Computed values

TaRbO₃ (space group R3m, No. 160) / r2SCAN / magnetization M: 0.00 Bohr magnetons per atom
Al₃₆Au₁₇Pd (space group P4/mmm, No. 123) / r2SCAN / magnetization M: 0.00 Bohr magnetons per atom
CdLi₂SiTe₄ (space group C2/m, No. 12) / HSE06+D3 / magnetization M: 0.00 Bohr magnetons per atom
Sc₂Ba₃Te₂O₁₂ (space group Pn-3m, No. 224) / r2SCAN / magnetization M: 0.00 Bohr magnetons per atom
BSe (space group R-3m, No. 166) / HSE06 / magnetization M: 0.00 Bohr magnetons per atom
SrAgAuSnS4 (space group I-4) / r2SCAN+rVV10 / magnetization M: 0.00 Bohr magnetons per atom
CrNiTe₄ (space group C2/m, No. 12) / r2SCAN+rVV10 / magnetization M: 0.00 Bohr magnetons per atom
LiF₂ (space group Pnnm, No. 58) / r2SCAN+rVV10 / magnetization M: 0.33 Bohr magnetons per atom